| Formula | Space group | Method | Mean electron effective mass [electron masses] |
|---|---|---|---|
| Pu3URb3S8 | R-3m | r2SCAN+rVV10 | 7.60 |
| Cs4AsH | C2/c | r2SCAN+rVV10 | 0.45 |
| Au3Sm3Sb4 | I-43d | r2SCAN+rVV10 | 0.28 |
| TaNa5S4Cl2 | Amm2 | r2SCAN+rVV10 | 1.60 |